compound & space group & functional & remark & ΔE$_{mix}$ vs. P4/nmm SrCaGe and P4/nmm SrCaSi [meV atom⁻¹] \\
\hline
orthorhombic Sr$_{2}$Ca$_{2}$SiGe & Imma, no. 74 & HSE03 & doubtful: it includes the strain energy of another functional's geometry & 0.032 \\